Relaxed structures from a DFT study of As on Ga's site at the Ga core of the Lomer edge dislocation in GaP (F-43m)

They can include metastable forms and reference structures, such as a clean host or a free molecule. Learned potentials proposed many of the starting structures, and made any amorphous part.

The defect in the dipole's cell (AsGa279P280, charge -2), relaxed in r2SCAN:
560
Lattice="19.1433 -19.3605 -1.9294 19.1434 19.3605 1.9258 0 0 15.4207" pbc="T T T"
Ga 19.158 -17.294 -0.002
P 21.18 -15.913 -0.002
P 17.377 -15.837 -0.001
Ga 19.674 -11.755 -0.001
Ga 23.502 -11.808 -0.002
Ga 15.915 -11.674 -0.001
Ga 12.145 -11.521 0
P 25.496 -10.472 -0.002
P 21.61 -10.381 -0.001
P 10.206 -10.259 0.001
P 14.077 -10.265 0.001
P 17.825 -10.331 0
Ga 8.294 -6.413 -0.004
Ga 12.137 -6.423 -0.002
Ga 15.889 -6.298 -0.007
Ga 19.631 -6.223 0.001
Ga 23.484 -6.21 -0.001
Ga 27.396 -6.157 -0.001
Ga 31.3 -6.154 -0.002
P 10.223 -5.162 0.006
P 6.46 -5.018 0.001
P 13.955 -5.006 -0.008
P 17.685 -4.845 0.005
P 21.499 -4.826 -0.001
P 25.384 -4.783 -0.001
P 33.322 -4.778 -0.003
P 29.35 -4.708 -0.001
Ga 8.985 -1.157 0.028
Ga 11.401 -1.12 0.027
Ga 5.3 -0.781 0.006
Ga 15.132 -0.782 0.009
Ga 1.444 -0.706 0.001
Ga 18.983 -0.711 -0.001
Ga 22.862 -0.672 -0.001
Ga 35.838 -0.664 -0.004
Ga 26.768 -0.61 -0.003
Ga 31.91 -0.601 -0.002
P 18.771 -18.639 1.925
Ga 17.602 -14.49 1.926
Ga 21.395 -14.546 1.926
P 23.408 -13.205 1.925
P 19.555 -13.115 1.927
P 15.836 -12.993 1.927
Ga 10.209 -8.967 1.926
Ga 14.077 -8.972 1.927
Ga 17.835 -8.986 1.925
Ga 21.624 -8.992 1.927
Ga 25.495 -9.036 1.925
P 8.276 -7.698 1.926
P 12.147 -7.703 1.928
P 15.948 -7.614 1.924
P 19.708 -7.591 1.929
P 23.552 -7.616 1.926
P 27.417 -7.591 1.925
Ga 10.215 -3.874 1.931
Ga 6.566 -3.705 1.929
Ga 13.862 -3.698 1.927
Ga 17.507 -3.477 1.928
Ga 21.329 -3.444 1.926
Ga 25.263 -3.375 1.926
Ga 33.436 -3.372 1.924
Ga 29.342 -3.259 1.93
P 8.455 -2.428 1.931
P 11.972 -2.423 1.912
P 4.906 -2.124 1.929
P 15.525 -2.125 1.93
P 19.321 -2.062 1.925
P 23.187 -2.037 1.927
P 35.527 -2.031 1.923
P 27.186 -1.942 1.925
P 31.512 -1.937 1.926
Ga 7.861 1.848 1.935
Ga 12.556 1.852 1.938
Ga 3.879 2.024 1.93
Ga 16.533 2.028 1.927
Ga 20.39 2.068 1.927
Ga 24.136 2.136 1.925
Ga 34.549 2.131 1.924
Ga 27.688 2.546 1.926
Ga 30.996 2.547 1.923
P 10.209 2.985 1.929
P 5.991 3.333 1.929
P 14.424 3.335 1.926
P 18.376 3.449 1.926
P 22.172 3.525 1.926
P 25.75 3.767 1.926
P 32.938 3.764 1.925
P 29.343 4.1 1.925
Ga 8.273 7.416 1.929
Ga 12.142 7.416 1.928
Ga 16.051 7.547 1.923
Ga 19.879 7.606 1.924
Ga 23.64 7.688 1.926
Ga 27.409 7.841 1.926
P 10.209 8.87 1.927
P 14.064 8.89 1.927
P 17.944 8.981 1.923
P 21.73 9.032 1.925
P 25.479 9.099 1.927
Ga 19.941 13.143 1.926
Ga 23.675 13.054 1.924
Ga 16.078 13.156 1.927
P 18.07 14.538 1.926
P 21.89 14.523 1.926
Ga 19.158 -17.294 3.852
P 21.18 -15.913 3.852
P 17.377 -15.837 3.853
Ga 19.671 -11.752 3.854
Ga 23.502 -11.808 3.853
Ga 15.914 -11.672 3.853
Ga 12.144 -11.517 3.854
P 25.497 -10.472 3.852
P 21.61 -10.381 3.854
P 10.207 -10.254 3.854
P 14.077 -10.262 3.854
P 17.821 -10.325 3.854
Ga 8.293 -6.409 3.854
Ga 12.131 -6.411 3.854
Ga 15.888 -6.299 3.854
Ga 19.626 -6.215 3.854
Ga 23.483 -6.208 3.853
Ga 27.395 -6.16 3.853
Ga 31.301 -6.158 3.853
P 10.214 -5.157 3.854
P 6.458 -5.017 3.854
P 13.961 -5.012 3.854
P 17.679 -4.839 3.854
P 21.498 -4.824 3.853
P 25.384 -4.783 3.854
P 33.32 -4.779 3.851
P 29.35 -4.715 3.854
Ga 9 -1.173 3.854
Ga 11.423 -1.169 3.853
Ga 5.308 -0.779 3.855
Ga 15.122 -0.775 3.854
Ga 1.445 -0.707 3.855
Ga 18.978 -0.709 3.853
Ga 22.861 -0.673 3.854
Ga 35.838 -0.665 3.851
Ga 26.771 -0.609 3.853
Ga 31.907 -0.599 3.853
P 7.422 0.518 3.854
P 13.003 0.519 3.854
P 3.51 0.675 3.856
P 16.914 0.684 3.852
P 20.789 0.726 3.854
P 24.647 0.822 3.852
P 34.045 0.816 3.852
P 28.223 1.273 3.855
P 30.459 1.276 3.851
Ga 10.209 4.463 3.854
Ga 6.156 4.721 3.855
Ga 14.26 4.725 3.853
Ga 18.159 4.812 3.854
Ga 21.947 4.87 3.853
Ga 25.651 5.082 3.853
Ga 33.041 5.081 3.852
Ga 29.345 5.342 3.853
P 8.251 5.965 3.855
P 12.165 5.968 3.854
P 16.149 6.158 3.854
P 19.995 6.249 3.853
P 23.714 6.37 3.854
P 27.416 6.565 3.854
P 31.277 6.563 3.853
Ga 10.207 10.32 3.855
Ga 14.063 10.324 3.855
Ga 17.933 10.369 3.853
Ga 21.722 10.37 3.853
Ga 25.487 10.393 3.852
P 23.609 11.742 3.853
P 12.144 11.771 3.854
P 16.008 11.75 3.854
P 19.853 11.773 3.853
Ga 18.24 15.916 3.854
Ga 22.069 15.883 3.854
P 20.254 17.301 3.853
P 18.771 -18.639 5.78
Ga 17.601 -14.491 5.781
Ga 21.396 -14.546 5.779
P 23.409 -13.206 5.781
P 19.555 -13.117 5.78
P 15.835 -12.993 5.78
Ga 10.209 -8.967 5.782
Ga 14.077 -8.972 5.781
Ga 17.835 -8.986 5.782
Ga 21.624 -8.992 5.78
Ga 25.496 -9.038 5.779
P 8.277 -7.698 5.783
P 12.148 -7.703 5.779
P 15.947 -7.613 5.784
P 19.708 -7.59 5.779
P 23.553 -7.617 5.78
P 27.417 -7.592 5.781
Ga 10.214 -3.874 5.777
Ga 6.566 -3.705 5.78
Ga 13.862 -3.699 5.781
Ga 17.507 -3.477 5.78
Ga 21.328 -3.444 5.781
Ga 25.262 -3.375 5.782
Ga 33.436 -3.372 5.779
Ga 29.342 -3.259 5.777
P 8.455 -2.427 5.777
P 11.972 -2.423 5.794
P 4.906 -2.124 5.78
P 15.525 -2.125 5.778
P 19.32 -2.062 5.781
P 23.187 -2.037 5.782
P 35.526 -2.031 5.778
P 27.186 -1.943 5.78
P 31.511 -1.938 5.78
Ga 7.861 1.848 5.773
Ga 12.555 1.852 5.77
Ga 3.88 2.023 5.781
Ga 16.533 2.028 5.778
Ga 20.39 2.068 5.781
Ga 24.135 2.136 5.78
Ga 34.549 2.131 5.78
Ga 27.688 2.545 5.783
Ga 30.996 2.547 5.78
P 10.209 2.986 5.779
P 5.991 3.333 5.782
P 14.424 3.336 5.78
P 18.376 3.449 5.782
P 22.172 3.525 5.779
P 25.75 3.767 5.78
P 32.938 3.764 5.779
P 29.343 4.099 5.781
Ga 8.273 7.416 5.78
Ga 12.142 7.416 5.78
Ga 16.052 7.547 5.785
Ga 19.88 7.607 5.781
Ga 23.642 7.691 5.781
Ga 27.41 7.845 5.78
P 10.209 8.87 5.782
P 14.064 8.89 5.783
P 17.945 8.981 5.783
P 21.731 9.033 5.781
P 25.481 9.104 5.78
Ga 19.941 13.144 5.78
Ga 23.675 13.058 5.78
Ga 16.078 13.156 5.781
P 18.069 14.538 5.781
P 21.888 14.523 5.78
Ga 19.159 -17.294 7.707
P 21.182 -15.913 7.707
P 17.379 -15.837 7.709
Ga 19.674 -11.755 7.707
Ga 23.502 -11.808 7.707
Ga 15.915 -11.674 7.708
Ga 12.145 -11.521 7.708
P 25.497 -10.473 7.707
P 21.61 -10.381 7.708
P 10.206 -10.259 7.707
P 14.077 -10.265 7.707
P 17.825 -10.331 7.706
Ga 8.294 -6.413 7.713
Ga 12.137 -6.424 7.709
Ga 15.889 -6.298 7.715
Ga 19.631 -6.222 7.706
Ga 23.484 -6.21 7.707
Ga 27.396 -6.157 7.708
Ga 31.3 -6.154 7.707
P 10.223 -5.162 7.702
P 6.461 -5.018 7.707
P 13.954 -5.006 7.716
P 17.685 -4.845 7.703
P 21.499 -4.826 7.707
P 25.384 -4.783 7.709
P 33.321 -4.778 7.707
P 29.349 -4.708 7.707
Ga 8.986 -1.157 7.681
Ga 11.403 -1.121 7.68
Ga 5.301 -0.781 7.703
Ga 15.132 -0.781 7.698
Ga 1.444 -0.707 7.709
Ga 18.983 -0.711 7.708
Ga 22.862 -0.672 7.71
Ga 35.838 -0.664 7.706
Ga 26.768 -0.611 7.709
Ga 31.91 -0.601 7.709
P 7.412 0.527 7.705
P 13.011 0.527 7.703
P 3.509 0.677 7.71
P 16.913 0.685 7.708
P 20.789 0.728 7.71
P 24.645 0.826 7.708
P 34.046 0.819 7.708
P 28.223 1.27 7.71
P 30.459 1.274 7.706
Ga 10.208 4.47 7.695
Ga 6.157 4.721 7.707
Ga 14.245 4.712 7.713
Ga 18.154 4.811 7.71
Ga 21.945 4.869 7.707
Ga 25.649 5.081 7.708
Ga 33.04 5.08 7.707
Ga 29.345 5.342 7.708
P 8.249 5.967 7.708
P 12.162 5.97 7.708
P 16.139 6.149 7.715
P 19.992 6.247 7.708
P 23.712 6.37 7.707
P 27.415 6.564 7.707
P 31.277 6.563 7.706
Ga 10.208 10.32 7.709
Ga 14.063 10.324 7.71
Ga 17.936 10.372 7.708
Ga 21.723 10.371 7.708
Ga 25.487 10.394 7.709
P 23.609 11.742 7.708
P 12.144 11.771 7.71
P 16.008 11.751 7.709
P 19.855 11.775 7.708
Ga 18.24 15.916 7.708
Ga 22.069 15.883 7.707
P 20.254 17.301 7.708
P 18.775 -18.638 9.635
Ga 17.603 -14.49 9.636
Ga 21.397 -14.546 9.635
P 23.41 -13.205 9.635
P 19.557 -13.116 9.636
P 15.836 -12.994 9.635
Ga 10.208 -8.978 9.635
Ga 14.081 -8.98 9.636
Ga 17.843 -8.995 9.634
Ga 21.626 -8.993 9.636
Ga 25.496 -9.037 9.635
P 8.274 -7.709 9.634
P 12.148 -7.715 9.633
P 15.955 -7.627 9.633
P 19.71 -7.592 9.636
P 23.553 -7.616 9.636
P 27.418 -7.59 9.635
Ga 10.208 -3.923 9.642
Ga 6.554 -3.722 9.639
Ga 17.527 -3.495 9.63
Ga 21.334 -3.447 9.635
Ga 25.265 -3.375 9.637
Ga 33.437 -3.372 9.635
Ga 29.343 -3.259 9.638
P 8.472 -2.449 9.596
P 11.973 -2.44 9.63
P 4.914 -2.123 9.635
P 15.547 -2.135 9.622
P 19.327 -2.065 9.634
P 23.189 -2.038 9.637
P 35.529 -2.031 9.634
P 27.188 -1.943 9.636
P 31.513 -1.937 9.636
Ga 12.508 1.848 9.605
Ga 7.872 1.858 9.614
Ga 3.883 2.025 9.634
Ga 16.523 2.025 9.633
Ga 20.384 2.068 9.637
Ga 24.131 2.137 9.635
Ga 34.551 2.132 9.635
Ga 27.686 2.545 9.637
Ga 30.996 2.546 9.633
P 10.202 2.994 9.631
P 5.996 3.334 9.638
P 18.368 3.447 9.637
P 22.166 3.525 9.635
P 25.748 3.766 9.635
P 32.938 3.764 9.634
P 29.342 4.099 9.635
Ga 8.274 7.416 9.636
Ga 12.14 7.418 9.635
Ga 16.052 7.552 9.637
Ga 19.879 7.606 9.635
Ga 23.639 7.688 9.635
Ga 27.409 7.841 9.634
P 10.208 8.871 9.637
P 14.063 8.89 9.638
P 17.945 8.983 9.636
P 21.73 9.032 9.635
P 25.479 9.099 9.634
Ga 19.942 13.144 9.636
Ga 23.675 13.055 9.636
Ga 16.078 13.156 9.636
P 18.07 14.538 9.636
P 21.89 14.524 9.635
Ga 13.908 -3.722 9.662
P 14.402 3.313 9.653
Ga 19.159 -17.294 11.563
P 21.182 -15.913 11.562
P 17.379 -15.836 11.563
Ga 19.675 -11.756 11.564
Ga 23.503 -11.808 11.563
Ga 15.916 -11.675 11.564
Ga 12.145 -11.522 11.564
P 25.497 -10.472 11.562
P 21.611 -10.381 11.564
P 10.206 -10.26 11.564
P 14.078 -10.268 11.564
P 17.826 -10.331 11.564
Ga 8.284 -6.434 11.565
Ga 12.136 -6.443 11.564
Ga 15.913 -6.322 11.564
Ga 19.635 -6.223 11.564
Ga 23.486 -6.209 11.564
Ga 27.397 -6.159 11.564
Ga 31.301 -6.156 11.564
P 10.216 -5.187 11.565
P 6.461 -5.026 11.565
P 13.972 -5.046 11.564
P 17.687 -4.845 11.564
P 21.501 -4.825 11.564
P 25.385 -4.783 11.564
P 33.321 -4.779 11.562
P 29.35 -4.713 11.565
Ga 8.796 -1.292 11.566
As 11.448 -1.238 11.563
Ga 5.296 -0.789 11.565
Ga 15.184 -0.839 11.565
Ga 1.447 -0.709 11.566
Ga 18.979 -0.72 11.564
Ga 22.857 -0.674 11.565
Ga 35.84 -0.665 11.561
Ga 26.767 -0.61 11.563
Ga 31.908 -0.599 11.564
P 13.005 0.486 11.564
P 7.444 0.552 11.565
P 3.518 0.682 11.566
P 16.905 0.691 11.562
P 20.782 0.727 11.564
P 24.64 0.825 11.562
P 34.049 0.817 11.562
P 28.221 1.272 11.565
P 30.458 1.275 11.561
Ga 10.209 4.47 11.564
Ga 6.158 4.723 11.565
Ga 14.251 4.723 11.563
Ga 18.154 4.811 11.564
Ga 21.944 4.87 11.562
Ga 25.649 5.081 11.563
Ga 33.041 5.08 11.562
Ga 29.345 5.341 11.563
P 8.252 5.966 11.565
P 12.162 5.971 11.564
P 16.143 6.155 11.564
P 19.992 6.248 11.562
P 23.712 6.369 11.563
P 27.415 6.564 11.562
P 31.277 6.562 11.562
Ga 10.207 10.321 11.565
Ga 14.062 10.326 11.565
Ga 17.935 10.371 11.563
Ga 21.72 10.368 11.563
Ga 25.482 10.386 11.562
P 23.608 11.739 11.562
P 12.143 11.773 11.564
P 16.008 11.751 11.564
P 19.854 11.775 11.563
Ga 18.242 15.916 11.563
Ga 22.07 15.879 11.563
P 20.259 17.302 11.563
P 18.771 -18.638 13.49
Ga 17.601 -14.491 13.492
Ga 21.396 -14.547 13.491
P 23.409 -13.206 13.49
P 19.556 -13.117 13.492
P 15.836 -12.994 13.492
Ga 10.208 -8.977 13.493
Ga 14.081 -8.98 13.492
Ga 17.843 -8.995 13.493
Ga 21.627 -8.992 13.492
Ga 25.497 -9.038 13.491
P 8.274 -7.709 13.495
P 12.148 -7.715 13.496
P 15.955 -7.627 13.495
P 19.71 -7.591 13.493
P 23.554 -7.617 13.492
P 27.418 -7.591 13.492
Ga 10.208 -3.921 13.487
Ga 6.552 -3.723 13.49
Ga 13.908 -3.723 13.465
Ga 17.528 -3.495 13.499
Ga 21.333 -3.447 13.493
Ga 25.264 -3.375 13.492
Ga 33.437 -3.372 13.489
Ga 29.343 -3.258 13.491
P 8.471 -2.45 13.533
P 11.974 -2.439 13.498
P 4.913 -2.123 13.495
P 15.548 -2.136 13.507
P 19.327 -2.065 13.493
P 23.189 -2.037 13.493
P 35.529 -2.031 13.489
P 27.188 -1.943 13.49
P 31.512 -1.938 13.491
Ga 12.509 1.849 13.524
Ga 7.872 1.858 13.516
Ga 3.883 2.025 13.497
Ga 16.524 2.025 13.492
Ga 20.384 2.068 13.492
Ga 24.131 2.137 13.489
Ga 34.551 2.132 13.49
Ga 27.686 2.545 13.493
Ga 30.996 2.547 13.489
P 10.203 2.994 13.498
P 5.996 3.334 13.492
P 14.403 3.313 13.474
P 18.368 3.447 13.491
P 22.166 3.525 13.489
P 25.748 3.766 13.491
P 32.938 3.764 13.489
P 29.342 4.099 13.491
Ga 8.275 7.416 13.494
Ga 12.14 7.418 13.493
Ga 16.052 7.552 13.491
Ga 19.879 7.606 13.49
Ga 23.639 7.687 13.491
Ga 27.408 7.84 13.49
P 10.209 8.871 13.493
P 14.062 8.891 13.492
P 17.945 8.983 13.49
P 21.73 9.031 13.491
P 25.479 9.098 13.491
Ga 23.67 13.05 13.49
Ga 19.94 13.143 13.491
Ga 16.078 13.156 13.492
P 18.07 14.539 13.492
P 21.89 14.523 13.491
P 7.411 0.527 15.425
P 13.01 0.527 15.426
P 3.508 0.678 15.422
P 16.913 0.685 15.418
P 20.79 0.728 15.419
P 24.645 0.827 15.416
P 34.046 0.819 15.417
P 28.223 1.271 15.42
P 30.459 1.274 15.416
Ga 10.208 4.47 15.434
Ga 6.157 4.721 15.424
Ga 14.246 4.711 15.414
Ga 18.154 4.811 15.419
Ga 21.945 4.868 15.418
Ga 25.649 5.08 15.418
Ga 33.041 5.08 15.417
Ga 29.344 5.342 15.418
P 8.25 5.967 15.422
P 12.162 5.97 15.42
P 16.139 6.149 15.413
P 19.992 6.246 15.417
P 23.712 6.369 15.419
P 27.415 6.564 15.419
P 31.277 6.562 15.418
Ga 10.208 10.321 15.421
Ga 14.063 10.325 15.421
Ga 17.935 10.371 15.418
Ga 21.72 10.368 15.418
Ga 25.482 10.386 15.419
P 23.608 11.739 15.419
P 12.144 11.772 15.421
P 16.008 11.751 15.419
P 19.854 11.774 15.418
Ga 18.241 15.915 15.42
Ga 22.069 15.879 15.419
P 20.258 17.302 15.419
